Simulation summary

formula; symmetry; case; functional; remark; result
bare Ni(111); -; etch step NF3(g) → 2 F (each on 3 Ni) + NF (on 3 Ni) (NF3 breaking its N-F bond), 0.83 nm² cell; r²SCAN+rVV10; -; "Bader charge of the reacting Ni atom at the transition state 0.11 e; Bader charge of the reacting N atom at the transition state 0.62 e; Bader charge of the reacting F atom at the transition state -0.36 e"
reaction NiCp(NO)* → Ni(NO)* + (Cp)* on Al/Ni-terminated NiAl(110) precovered with 2.1 CH3CH(CH2)CH3 per nm²; -; 0.94 nm² cell; harmonic transition-state theory on optB88-vdW//rev-vdW-DF2; "the same calculation in rev-vdW-DF2 missed its lab check on clean surfaces' barriers; a lower path may have been missed; DFT didn't follow the whole path; may be too fast, as any rise to the separated fragments isn't counted"; "log10 of the forward rate constant in s⁻¹ (200 °C) -12.2; log10 of the forward rate constant in s⁻¹ (300 °C) -7.7; log10 of the forward rate constant in s⁻¹ (400 °C) -4.5; log10 of the reaction probability per collision from the gas (300 °C, if the layer doesn't block it) -4.0"
palladium diffusion along the Σ11 (113)[1-10] symmetric tilt grain boundary in face-centered cubic copper; -; -; DFT-r2SCAN; this method missed its lab check; "migration barrier of the pair of substitutional Pd and a vacancy on Cu sites (along [1-10]) 0.46 eV; migration barrier of the pair of substitutional Pd and a vacancy on Cu sites (along [33-2]) 0.93 eV"
low quartz (silica); -; pair made of a vacancy on the Si sublattice and a H interstitial, net spin 2 μB at charge +1 and 1 μB at charge 0; DFT-r2SCAN; "from an extrapolated curve; such values missed their lab check"; relaxation energy (charge +1, from the geometry of charge 0) 2.33 eV
hydrogen loss from adsorbed HCOOH (HCOOH* → COOH* + H*) on the Ru(0001) slab carrying 1.9 preadsorbed C5H4Me groups per nm²; -; 1.59 nm² cell; RPBE//rev-vdW-DF2; the clean surface's cell may differ in width; energy of the transition state less that on the clean surface, both relative to the gas 0.14 eV
clean Mo(110); -; ordered monolayer of the thiol C6HF5S (R-SH → RS* + ½ H2, R = pentafluorophenyl), 2.86 molecules per nm², 1 per cell; rev-vdW-DF2; "not checked against measurements; a packing with broken molecules is lower, so the layer may not last"; "reaction energy per molecule (from the uncoated surface and the gas, negative if favourable) -2.60 eV; reaction energy per area (from the uncoated surface and the gas, negative if favourable) -7.4 eV/nm²"
H3PO4-promoted hydrolytic cleavage of the SiF2-NH bond (Si–N) in cyclic SiF2NH(SiH2NH)3 (a cluster model for silicon nitride) in water; -; 3 further explicit waters, etchant at 1 mol/L, an alternative to the lowest path found, associative path; ωB97M-V/C-PCM//B3LYP-D4; "this method missed its lab check; ωB97M-V's Si-N barriers are far below those from measured etch rates"; Gibbs energy barrier at 25 °C (largest rise from the reactants or any minimum reached first) 52.6 kJ/mol
CO precursor or reactant on an unpassivated α-Al2O3(1-102) surface; -; coverage 0.82 per nm², intact; RPBE-D3//r²SCAN+rVV10; -; adsorption energy (negative if bound) -0.60 eV
unsupported 6-cation-layer Hf0.5Zr0.5O2 (-111) slab cleaved from the monoclinic P21/c phase; -; Hf and Zr in alternate planes, bare, doped with 2 Ga for Hf and 1 O vacancy per 44 Å² cell, dopants in the second cation layer; one-shot HSE06 on r²SCAN+rVV10 orbitals and geometries; "not checked against measurements; includes a move of the O vacancy to the surface; the k-mesh can miss a band edge"; "ionisation energy (face near the dopants) 7.51 eV; ionisation energy (far face) 7.57 eV; electron affinity (face near the dopants) 2.33 eV; electron affinity (far face) 2.39 eV; calculated band gap (counting any surface states) 5.2 eV"
Cl-terminated Si(100)-(2×1) (one Cl per dimer atom); -; "etch step (*Si)SiCl3 + H2O(g) → *SiH + SiCl3(OH)(g) (H2O breaking the last Si-Si back bond; once the site has reacted with 2 Cl2), 1.18 nm² cell"; r²SCAN+rVV10; "includes the strain of a crowded layer; its k-points omit Γ, so the gap may be too wide"; "highest occupied level of the slab (before the step, relative to vacuum) -6.32 eV; lowest unoccupied level of the slab (before the step, relative to vacuum) -4.66 eV"
the aqueous cleavage of the Ge-O bond of GeH2(SiH3)-OH (a cluster model of SiGe) by water; -; 3 further explicit waters, in pure water, associative path; r²SCAN-D4/SMD//B3LYP-D4; "this method missed its lab check; in ωB97M-V/SMD it lies below a neighboring minimum, so is no barrier from that side"; "Gibbs energy of the first transition state relative to the separated reactants (Ge-O forms and 2 H transfers, 25 °C) 86.7 kJ/mol; Gibbs energy of the second transition state relative to the separated reactants (Ge-O breaks and 2 H transfers, 25 °C) 86.2 kJ/mol"
Zr substituted at the Ta position in non-crystalline Ta50N32O18; -; mean over sites; DFT-r2SCAN; "not checked against measurements; a learned potential made the glass; sites were chosen for an easy hop of the host's atom"; "binding energy to a neighbouring Ta vacancy (positive if they attract) 0.38 eV; barrier to hop into a neighbouring Ta vacancy 0.85 eV; activation energy of the vacancy hop relative to Ta's own (barrier difference less binding) -1.02 eV"
Ge dangling bond with three O back-bonds plus an added F atom near the interface between GeO2 and Ge(111); -; 5.9 Å into the amorphous GeO2 from interface 2; DFT-r2SCAN; "one site in one model; shallow levels aren't counted; a lower structure may be missing"; stable charge across the gap of Ge 0.00 e
(111) facet of MgO, hydroxylated to 13.1 bridging OH per nm²; -; "C atom (bonded to 3 H and C; one of 2 alike) of intact adsorbed ZnEt2, coverage 1.09 per nm²"; r²SCAN on r²SCAN+rVV10 geometries; -; "Bader charge of C (ground state) 0.09 e; Bader charge of C (with the core hole, counting its charge) -1.06 e; adsorbate's gain of Bader electrons with the core hole (which overstates the charge transfer) 0.10; range of the initial-state C 1s shifts over the like atoms (highest less lowest) 0.27 eV"
gas-phase dissociative electron attachment e⁻ + Hf(NMe2)3(O2CH) → Hf(NMe2)2(O2CH)⁻ + NMe2; -; -; r²SCAN-D4//ωB97X-D3(BJ); not checked against measurements; thermochemical threshold energy at 0 K 3.68 eV
N at a subsurface interstitial site of the C54-phase TiSi2(131) surface terminated by both Si and Ti; -; axes a < b < c, the most weakly bound atom of an adsorbed layer of 5.4 N atoms/nm² (4 per cell), with the others left on the surface, most stable site 2.15 to 4.3 Å deep; r²SCAN+rVV10 on rescaled rev-vdW-DF2 geometries; the same calculation in rev-vdW-DF2 missed its lab check on pure metals; energy relative to N on the surface 1.76 eV
the reaction SiHI2* → SiI2* + H* on Si-terminated Mo3Si(110) precovered with 5.9 O per nm²; -; 1.35 nm² cell; rev-vdW-DF2; -; "Si-H distance in the transition state (breaking bond) 3.24 Å; magnitude of the transition state's imaginary frequency (rigid slab) 494 cm-1; net Bader charge on the adsorbate in the transition state -0.80 e; zero-point correction to the forward barrier -0.05 eV"
monoclinic ZrO2; P21/c; C on O's site next to Ta on Zr's site, charge 0, spin 1/2, on the O site with 4 Zr at a mean 2.21 Å, about C1 symmetry, nucleus: O with 4 Zr at 2.15 to 2.27 Å, 2.76 Å from the atom with the most spin; r²SCAN on HSE06 geometries; "this charge is never the stable one; in a test radical the isotropic part was over 25% off the all-electron value"; "isotropic ¹⁷O hyperfine coupling a -5.79 MHz; axial ¹⁷O hyperfine coupling b (A∥ = a + 2b) -3.53 MHz"
monoclinic hafnium oxide; P2_1/c, No. 14; pair made of Zr substituting for Hf and a vacancy on the O sublattice, charge -1, spin 1/2, on the O site with 4 Hf at a mean 2.20 Å, about C1 symmetry, nucleus: Zr with 6 O at 2.12 to 2.28 Å, part of the defect and with the most spin; PBEsol on HSE06 geometries; not checked against measurements; quadrupole coupling eQVzz/h of ⁹¹Zr -22.7 MHz
amorphous Ga-Zn oxide (Ga:Zn = 1:2); -; "O atom (bonded to 4 Zn; 3.18 Å from the defect) at an O vacancy holding one H (charge +1; as H on metal; the missing O was bonded to 1 Ga and 2 Zn; nearest metals Ga at 1.8 Å, Zn at 1.9 Å, Zn at 2.6 Å, Zn at 3.4 Å and Ga at 3.4 Å)"; LAK on r²SCAN geometries; "such values missed their lab check; a learned potential made the glass"; quadrupole coupling C_Q of ¹⁷O 2.22 MHz
near-interface In vacancy at HfO2 on In-terminated InAs(001); -; 0.2 Å into the InAs from interface 2, the lower cation-terminated (001) face of InAs against HfO2, at a site bonded to 2 As + 3 O; TASK; "one site in one model; includes a wider rearrangement of the stack; the defect moves or rebonds away from this site; not converged with the cell's size; the same calculation in HSE06 missed its lab check"; transition level above valence band of InAs (+1/-1) 0.37 eV
Si substituted at the Ir position in non-crystalline Ir45Ta55; -; mean over sites; DFT-r2SCAN; "this method missed its lab check; a learned potential made the glass; only 1 site gave a value; sites were chosen for an easy hop of the host's atom"; activation energy of the vacancy hop relative to Ir's own (barrier difference less binding) -0.39 eV
β-phase Si3N4(0001) with 6.0 Si-H and 6.0 NH per square nanometre; -; etch step (*N)2(*NH)SiH + HCl(g) → (*N)(*NH)SiHCl + *NH (HCl breaking the Si-N back bond (to *N)), 1.50 nm² cell; transition-state theory on HSE06-D3(BJ)//r²SCAN+rVV10; r2SCAN+rVV10 missed its lab check on barriers; "log10 of the rate of crossing the barrier in s⁻¹ (from the gas at 1 Torr, per free site, 25 °C) -14.7; log10 of the rate of crossing the barrier in s⁻¹ (from the gas at 1 Torr, per free site, 250 °C) -7.3; log10 of the rate of crossing the barrier in s⁻¹ (from the gas at 1 Torr, per free site, 600 °C) -3.4; log10 of the rate constant of crossing the barrier in s⁻¹ (from the adsorbed state, 25 °C) -10.5; log10 of the rate constant of crossing the barrier in s⁻¹ (from the adsorbed state, 250 °C) -0.9; log10 of the rate constant of crossing the barrier in s⁻¹ (from the adsorbed state, 600 °C) 4.2"
slab model of the orthorhombic Pca21 ZrO2 (001) surface (free-standing, 6 cation layers); -; polar axis c, 1×2 cell, with 2 × (OH⁻ added on the positive face and H⁺ added on the negative face), doped with 2 Nd for Zr and 1 O vacancy per 53 Å² cell, dopants in the middle layers; r²SCAN+rVV10; "not checked against measurements; includes a rearrangement of a face; sensitive to the arrangement of H; its sign can depend on which middle layer the dopants took"; change on doping in the vacuum-level step (polarization's positive face minus polarization's negative face) -1.43 eV